Formula; Space group; Functional; Result
Mg2Cu3Au4; C2/m; r2SCAN; "Drude plasma energy ħΩ_p 7.07 eV; r.m.s. Fermi speed 10.9 ×10⁵ m/s; ρ0 × λ 11.1 ×10⁻¹⁶ Ω m²; ħω_p,min 6.66 eV; ωp,max 7.49 eV; resistivity × MFP along the best axis 9.94 ×10⁻¹⁶ Ω m²"
Ba3LaIr2O9; P63/mmc, no. 194; r2SCAN; "minimum Ir–O interatomic distance 1.94 Å; minimum La–O interatomic distance 2.33 Å; minimum Ba–O interatomic distance 2.83 Å"
Ba2U(SH)S4; Cmc21; r2SCAN+rVV10; net magnetization 0.00 μB per atom
PbTiF6; R-3m, no. 166; r2SCAN; "mn* parallel to the (001) plane 8.6 m_0; electron effective mass along the c axis 12 m_0"
Ti6Ni7; R-3m, no. 166; r2SCAN; formation energy -0.36 eV atom⁻¹
Zr5PtZn4; P4/mmm, no. 123; r2SCAN; "unscreened intraband plasma energy 2.89 eV; lowest of the three principal unscreened plasma energies 1.99 eV; energy of the lowest plasmon mode 15.10 eV; αs (opaque sample) 43 %; visible transmittance T_vis at a film thickness of 10 nm 20 %; hyperbolic window width 0.00 eV"
HfV2; I4122, no. 98; r2SCAN; "unscreened intraband plasma energy 1.73 eV; lowest of the three principal unscreened plasma energies 1.23 eV; energy of the lowest plasmon mode 19.24 eV; αs (opaque sample) 39 %; visible transmittance T_vis at a film thickness of 10 nm 15 %; hyperbolic window width 0.00 eV"
La2Cu4Ga3Ge; P-4m2; r2SCAN; "Drude plasma energy ħΩ_p 4.40 eV; r.m.s. Fermi speed 5.30 ×10⁵ m/s; ρ0 × λ 14.4 ×10⁻¹⁶ Ω m²; ħω_p,min 3.17 eV; ωp,max 4.90 eV; resistivity × MFP along the best axis 11.8 ×10⁻¹⁶ Ω m²"
Ta2P5; Pnma, no. 62; r2SCAN; "ε″ (interband, 0.5 eV) 35; ε″ (interband, 0.75 eV) 17; ε″ (interband, 1 eV) 11; ε″ (interband, 1.25 eV) 9.7; ε″ (interband, 1.5 eV) 11; ε″ (interband, 2 eV) 14"
Ba3Pt4Ge4; Immm; r2SCAN; "ε″ (interband, 0.5 eV) 58; ε″ (interband, 0.75 eV) 27; ε″ (interband, 1 eV) 26; ε″ (interband, 1.25 eV) 27; ε″ (interband, 1.5 eV) 23; ε″ (interband, 2 eV) 11"
Mg2Rh9Ir; P4/mmm; r2SCAN; "minimum Rh–Ir interatomic distance 2.67 Å; smallest rhodium–rhodium separation d_min 2.67 Å; minimum Mg–Rh interatomic distance 2.70 Å"
ZrTa2Al; P4mm, no. 99; r2SCAN; "ε″ (interband, 0.5 eV) 34; ε″ (interband, 0.75 eV) 40; ε″ (interband, 1 eV) 31; ε″ (interband, 1.25 eV) 32; ε″ (interband, 1.5 eV) 26; ε″ (interband, 2 eV) 26"
CsPH2Cl8; P-1, no. 2; r2SCAN+rVV10; "energy above hull (E_hull) 24 meV atom⁻¹; cohesive energy 2.64 eV atom⁻¹; theoretical density 2.59 g/cm^3"
NaPtAtO6; P312; HSE06; "calculated direct gap Eg^dir 2.22 eV; calculated Eg^SOC 1.77 eV; calculated SOC-corrected minimum direct gap 1.94 eV"
Sr2CrO4Cl; Pbcm; r2SCAN+U; formation energy -2.75 eV atom⁻¹
ZrPd2Cu; I4/mmm, no. 139; r2SCAN; atomic volume 15.5 Å^3/atom